Simulation summary

Compound & Case & Theory & Remark & ε(+3/+2) relative to the valence band maximum of bixbyite In2O3 [eV] \\
\hline
O vacancy plus 2 extra H atoms near the interface between (001)-oriented bixbyite In2O3 and an amorphous Al2O3 overlayer & 2.4 Å into the bixbyite In2O3 from interface 1 & HISS & one site in one model; a metastable level in HSE06; the passivant doesn't stay bonded at the defect; its depth differs with its charge; the same calculation in HSE06 missed its lab check & 1.88 \\